First-principles data

## Ac2O3 [C2/m], (10-1) surface
DFT-r2SCAN results
VBM depth below vacuum: 4.72 eV

## rhombohedral KPrS2 [R-3m, rhombohedral], (10-14) face
r2SCAN+rVV10 results
remark: 4f levels left out
VBM depth below vacuum: 4.93 eV